r²SCAN gives BeMoO4 (beryllium molybdate) (I-4) a cell volume per atom of 19.0 Å^3/atom.
r²SCAN gives Gd2O10Th2U (Immm) an incompressibility of 194 GPa.
r²SCAN gives C3CaPd (P6/mmm) a ⟨γ⟩_Wulff of 0.86 J/m^2, an area fraction of the dominant facet family in the Wulff shape of 59 %, a flatness of the crystal's equilibrium form of 4.4, a crystal elongation from the Wulff construction of 1, a sphericity (Wulff construction) of 0.67 and an E_f of a 5 nm nanoparticle of -0.132 eV/atom.
r²SCAN predicts that AmB16Y7 (P6/mmm) has a ΔHf of -0.57 eV/atom.
r²SCAN gives CuSbZr (F-43m) a ΔHf of -0.20 eV/atom.
r²SCAN predicts that the (221) surface of ScTaFe2 (Fm-3m) has an E_vac − EF of 3.53 eV.
r²SCAN predicts that Al3Hf6Pd8Sn3 (P-4m2) has an elastic shear modulus of 47 GPa and a tensile modulus of 127 GPa.
r²SCAN predicts that O6Pd3Te (Ia-3) has a cell volume per atom of 12.4 Å^3/atom.
HSE predicts that Mg7GeMo16O56 (P1) has a calculated Eg of 3.36 eV.
r2SCAN+rVV10 gives MgAl2Te4 (I-4) a cell volume per atom of 32.2 Å^3/atom.
r2SCAN+rVV10 gives BrPaS2 (Cmcm) a ΔHf of -1.70 eV/atom.
r²SCAN predicts that CoGe2Yb (Cmcm) has a ΔHf of -0.51 eV/atom.